Computed values

We ran MACE-MPA-0 (machine-learned potential) on trigonal InNi8CuSn2 (P3m1) and found that its elastic constant C11 is 241.1 GPa, its elastic constant C12 is 125.8 GPa, its elastic constant C13 is 92.75 GPa, its elastic constant C33 is 273.1 GPa and its elastic constant C44 is 23.75 GPa.
When cubic Pd2Si3Ge (Pn-3m) is calculated with MACE-MPA-0 (machine-learned potential), the elastic constant C11 is 146.9 GPa, the elastic constant C12 is 111.0 GPa and the elastic constant C44 is 0.00 GPa.
We ran MACE-MPA-0 (machine-learned potential) on rhombohedral RbNbO3 (R3m) (remark: doubtful: the cell is unstable against strain in DFT) and found that its elastic constant C11 is 163.8 GPa, its elastic constant C12 is 55.25 GPa, its elastic constant C13 is 27.94 GPa, its elastic constant C33 is 180.2 GPa and its elastic constant C44 is 18.71 GPa.
When trigonal NbMoSi3C5 (P3m1) is calculated with SevenNet-l3i5 (machine-learned potential), the elastic constant C11 is 278.6 GPa, the elastic constant C12 is 102.6 GPa, the elastic constant C13 is 126.9 GPa, the elastic constant C33 is 302.7 GPa and the elastic constant C44 is -29.00 GPa.
We ran MACE-MPA-0 (machine-learned potential) on rhombohedral GdOH (R-3m) (using the AcOH cell parameters) and found that its elastic constant C11 is 31.04 GPa, its elastic constant C12 is -0.53 GPa, its elastic constant C13 is -14.13 GPa, its elastic constant C33 is -34.12 GPa and its elastic constant C44 is 17.34 GPa.
When Au2Pb (Fm-3m) is calculated with r2SCAN (remark: doubtful: the cell is unstable against strain in DFT), the elastic constant C11 is 43.15 GPa, the elastic constant C12 is 67.19 GPa and the elastic constant C44 is -27.50 GPa.
We ran SevenNet-l3i5 (machine-learned potential) on tetragonal Cd8Pb (I4/mmm) and found that its elastic constant C11 is 30.85 GPa, its elastic constant C12 is 48.07 GPa, its elastic constant C13 is 34.03 GPa, its elastic constant C33 is 43.19 GPa and its elastic constant C44 is -5.08 GPa.
We ran MACE-MPA-0 (machine-learned potential) on CuNbSe3 (R-3) and found that its elastic constant C11 is 43.65 GPa, its elastic constant C12 is 84.39 GPa, its elastic constant C13 is 46.96 GPa, its elastic constant C33 is 101.3 GPa and its elastic constant C44 is -0.82 GPa.
When cubic TiCu3 (Pm-3m) is calculated with PBEsol (remark: doubtful), the elastic constant C11 is 165.5 GPa.
When trigonal PdAuAl2 (P-3m1) is calculated with MACE-MPA-0 (machine-learned potential) (remark: doubtful: the cell is unstable against strain in DFT), the elastic constant C11 is 88.70 GPa, the elastic constant C12 is 100.8 GPa, the elastic constant C13 is 89.99 GPa, the elastic constant C33 is 211.9 GPa and the elastic constant C44 is 54.74 GPa.
When cubic Rh2AuGe (Fm-3m) is calculated with PBEsol (remark: doubtful: the cell is unstable against strain in DFT), the elastic constant C11 is 246.8 GPa, the elastic constant C12 is 197.0 GPa and the elastic constant C44 is -21.92 GPa.
When tetragonal CaSbTe2F (P4/nmm) is calculated with PET-MAD-S 1.6+D3(BJ) (machine-learned potential), the elastic constant C11 is 89.36 GPa, the elastic constant C12 is 44.91 GPa, the elastic constant C13 is 25.68 GPa, the elastic constant C33 is 63.32 GPa and the elastic constant C44 is -3.49 GPa.